According to DFT-r2SCAN, double perovskite Ba₂HoTaO₆ has a bulk-to-shear modulus ratio of 1.69, a longitudinal elastic wave velocity (vl) of 5.93 km/s, a sound velocity vT (shear mode) of 3.41 km/s, an average sound velocity of 3.78 km/s, a Debye characteristic temperature of 456 K and a glass limit of κ_lat of 1.2 W/m-K.